DFT results

B3LYP-D4/C-PCM predicts that the transition state in the aqueous cleavage of the Si-O bond of Si(CH3)2-O in the ring Si(CH3)2O(SiH2O)2 (a cluster model of a low-k organosilicate) by HF with H3O⁺ (3 further explicit waters, etchant at 1 mol/L, its parts already together, direct path with no adduct; at this point: Si-F forms, Si-O breaks and 3 H transfers) has a length of the Si–O bond to the leaving group of 1.919 Å, an imag. freq. (abs. value) of 166 cm^-1, a length of the forming Si–F bond of 1.880 Å and an angle between the incoming and leaving groups at the reaction center of 180 °.

PBEsol on r2SCAN+rVV10 geometries gives an unsupported (110) slab of rutile SnO₂ (space group P42/mnm) containing 4 cation layers ((2×1) surface cell of 43 Å², 4 HF adsorbed per side) (remark: not checked against measurements; some molecules are loosely bound and turn easily; sensitive to the arrangement of H) an abs(E_vac(top face) − E_vac(bottom face)) of 0.00 eV.

HSE06 on r2SCAN geometries predicts that an O atom (bonded to 1 Ga and 3 Zn at 1.89 to 2.09 Å) in amorphous gallium-zinc oxide (1:2 Ga:Zn) (pristine, quenched model 7) (remark: such values missed their lab check; a learned potential made the glass) has a ¹⁷O C_Q of -2.22 MHz.

PBEsol predicts that the band of the Si-H stretch of SiH bonded to two Ge and Si (one mode per cell) at the reacting site after the step Si2H6(g) → Si2H5* + H* (at the two atoms of one dimer (bare Si and bare Si)) on clean Si₀.₅Ge₀.₅(001)(2×1) (2.5 nm² supercell) (remark: not checked against measurements; the product may have lower forms) has an absolute IR intensity A per cell (E-field perpendicular to the surface) of 8.4 km/mol.

RPBE predicts that a single Os adatom on Rh(110) (remark: the same calculation in r2SCAN+rVV10 missed its lab check on metal adatoms; functionals disagree on its spin) has an E_ads (vs. isolated atom, negative = bound) of -5.834 eV.

r2SCAN with HSE06 band edges gives Ce on Ti's site in tetragonal BaTiO3 (P4mm) (with the pure elements as reservoirs) (remark: the perfect host is probably unstable at 0 K; not checked against measurements) a defect formation enthalpy with the Fermi energy at midgap of 0.63 eV and a most stable charge state with the Fermi level at midgap of 0.00 e.

r2SCAN+rVV10//rev-vdW-DF2 predicts that the reaction Si3H8* → SiH3SiH2SiH2* + H* on Si-terminated NiSi2(111) precovered with 8.7 Cl per nm² (1.15 nm² cell) (remark: not checked against measurements; the surface itself rearranges; the layer rearranges into a higher form than its reference, and a lower one may exist) has a reaction energy for separately adsorbed reactants and products of 0.72 eV.

r2SCAN+rVV10 on rev-vdW-DF2 geometries predicts that an ordered monolayer of the phosphonic acid C11H25O3P (R-PO(OH)2 → RPO3H* + ½ H2, R = undecyl) on bare Pt(111) surface (surface density 5 molecules per nm², 1 in each cell) (remark: not checked against measurements) has a work function Φ of the uncoated substrate of 5.84 eV.